Calculated properties

HSE06+SOC predicts that holes in CsNa3P4O12·4H2O (Imm2) (remark: The holes are so heavy that they may hop rather than move in bands, which the calculation assumes) has a highest power factor over relaxation time (300 K) of 4.0 ×10¹⁰ W/(m K² s), a highest power factor over relaxation time (600 K) of 3.6 ×10¹⁰ W/(m K² s) and a highest power factor over relaxation time (900 K) of 3.6 ×10¹⁰ W/(m K² s).

HSE06+SOC predicts that holes in Sr5Ge2N6 (C2/c) has a highest power factor over relaxation time (300 K) of 7.6 ×10¹⁰ W/(m K² s), a highest power factor over relaxation time (600 K) of 14 ×10¹⁰ W/(m K² s) and a highest power factor over relaxation time (900 K) of 16 ×10¹⁰ W/(m K² s).

r2SCAN+SOC predicts that holes in MgSeO3·2H2O (P2_1/c) (remark: The holes are so heavy that they may hop rather than move in bands, which the calculation assumes) has a highest power factor over relaxation time (600 K) of 8.2 ×10¹⁰ W/(m K² s) and a highest power factor over relaxation time (900 K) of 7.2 ×10¹⁰ W/(m K² s).

HSE06+SOC gives holes in Al2Ge2O7 (C2/c) (remark: The holes are so heavy that they may hop rather than move in bands, which the calculation assumes) a highest power factor over relaxation time (300 K) of 10 ×10¹⁰ W/(m K² s), a highest power factor over relaxation time (600 K) of 17 ×10¹⁰ W/(m K² s) and a highest power factor over relaxation time (900 K) of 18 ×10¹⁰ W/(m K² s).

HSE06+SOC gives holes in SiO2 (P6322) a highest power factor over relaxation time (600 K) of 38 ×10¹⁰ W/(m K² s) and a highest power factor over relaxation time (900 K) of 46 ×10¹⁰ W/(m K² s).

HSE06+SOC gives holes in CaAgAlF6 (P-31c) (remark: The holes are so heavy that they may hop rather than move in bands, which the calculation assumes) a highest power factor over relaxation time (300 K) of 15 ×10¹⁰ W/(m K² s).

r2SCAN+SOC predicts that holes in orthorhombic rubidium perchlorate (remark: The holes are so heavy that they may hop rather than move in bands, which the calculation assumes) has a highest power factor over relaxation time (300 K) of 6.7 ×10¹⁰ W/(m K² s), a highest power factor over relaxation time (600 K) of 6.5 ×10¹⁰ W/(m K² s) and a highest power factor over relaxation time (900 K) of 5.6 ×10¹⁰ W/(m K² s).

r2SCAN+SOC predicts that electrons in KB21H18 (C2) has a highest power factor over relaxation time (300 K) of 8.2 ×10¹⁰ W/(m K² s), a highest power factor over relaxation time (600 K) of 6.9 ×10¹⁰ W/(m K² s) and a highest power factor over relaxation time (900 K) of 5.9 ×10¹⁰ W/(m K² s).

r2SCAN+SOC predicts that holes in margarite (CaAl4Si2O10(OH)2) (remark: The holes are so heavy that they may hop rather than move in bands, which the calculation assumes) has a highest power factor over relaxation time (300 K) of 5.8 ×10¹⁰ W/(m K² s), a highest power factor over relaxation time (600 K) of 5.6 ×10¹⁰ W/(m K² s) and a highest power factor over relaxation time (900 K) of 5.7 ×10¹⁰ W/(m K² s).

r2SCAN+SOC gives holes in RbLu(SO4)2 (P2/c) (remark: The holes are so heavy that they may hop rather than move in bands, which the calculation assumes) a highest power factor over relaxation time (600 K) of 6.2 ×10¹⁰ W/(m K² s) and a highest power factor over relaxation time (900 K) of 5.9 ×10¹⁰ W/(m K² s).

HSE06+SOC predicts that electrons in BaCl2·H2O (Pnma) has a highest power factor over relaxation time (with a coefficient of at least 100 microvolt per K, 300 K) of 2.7 ×10¹⁰ W/(m K² s) and a highest power factor over relaxation time (with a coefficient of at least 100 microvolt per K, 600 K) of 9.5 ×10¹⁰ W/(m K² s).

r2SCAN+SOC predicts that electrons in SrSn4Te5 (Immm) (remark: The undoped crystal's own electrons and holes change the coefficient by 10 μV/K or more up to 10¹⁸ per cm³ at 600 K and up to 10¹⁹ at 900 K, and the second set's often at heavier doping and lower temperature too. Those values hang on the gap, and on giving electrons and holes the same relaxation time. r2SCAN usually makes a gap too narrow. HSE06 gives these bands a gap of 0.48 eV) has a highest power factor over relaxation time (with a coefficient of at least 100 microvolt per K, 300 K) of 15 ×10¹⁰ W/(m K² s) and a highest power factor over relaxation time (with a coefficient of at least 100 microvolt per K, 600 K) of 61 ×10¹⁰ W/(m K² s).